crystal	space group	case	method	spread of the adsorption energy of S over BEEF-vdW's ensemble [eV]
AlCu5(0001) surface	No. 189	-	the study of adsorption in BEEF-vdW (on RPBE's structures)	0.17
TiAsTe	Immm	(001) surface, slab: large	the study of adsorption in BEEF-vdW (on RPBE's structures)	0.22